At the HSE06-D3(BJ)//r2SCAN+rVV10 level, the reaction O-H* + MoO2Cl2 → O-MoO2Cl* + HCl at a full inhibitor layer of trimethoxy(propyl)silane (bound by Si(nPr)(OMe)3 + H* → SiC5H13O2* + CH4O; 2.8 per nm²) on amorphous SiO2 with 4.1 OH per 100 Å² of surface (surface cell area 1.45 nm²) (remark: not checked against measurements; one patch of a glass that a learned potential made; the slab has a lower form) shows a ΔE‡ relative to the separated reactants of 1.02 eV, an Ea from the adsorbed state of 1.49 eV, an energy of the adsorbed products relative to the separated reactants of 0.96 eV and a reaction energy between isolated reactants and isolated products of 0.56 eV.